Simulation summary

Ca2MnP3Pt7 in I-4m2, tetragonal by r²SCAN → free-carrier plasma frequency 2.64 eV, Fermi-surface rms average of vF 3.83 ×10⁵ m/s, ρ0λ product 29.9 ×10⁻¹⁶ Ω m², minimum plasma frequency 1.34 eV, Drude plasma energy (maximum over directions) 3.08 eV, figure of merit ρλ along the optimal transport axis 21.9 ×10⁻¹⁶ Ω m²